PBEsol run on GaCoRe2 (Fm-3m, No. 225) finished: energy of formation = 0.26 eV/atom
LDA run on ordered Ta0.5Nb0.5N (Cm, No. 8), +1.2% strain applied along the [001] axis finished: longest distance from Nb to its first shell of neighbours = 2.157 Å, mean transverse strain = -0.308 %